Within r2SCAN meta-GGA, Mn₂Fe₆H (manganese iron hydride) in #225 is found to have a B_0 of 159 GPa.
Within r2SCAN+U, Ni₂InAlO₅ (nickel indium aluminum oxide) in #63 is found to have a calculated band gap of 2.73 eV.
Within PBEsol+DMFT at 600 K, NiAl3O4(OH)4 in Pmn21 (double counting: following, kelvin: 600) is found to have a magnetic-ion contribution to the states at the poorer edge of that gap of 46 %.
The (201) face of MoSi (molybdenum silicide) in #198 was studied in r2SCAN meta-GGA, where its E_surf equals 2.41 J m-2.
Pb₃P₂O₈ in #143 was studied in r2SCANh, where its calculated band gap equals 4.49 eV.
Hf₆AlP₂ (hafnium aluminum phosphide) in #130 was studied in r2SCAN+rVV10, where its E_form equals -0.90 eV per atom.
Cu₃GaO₆ (copper gallium oxide) in #33 was studied in r2SCAN meta-GGA, where its E_form equals -0.89 eV per atom.
NiSi3 in I-4m2 (no spin) was studied in r2SCAN meta-GGA, where its calculated band gap equals 0.00 eV.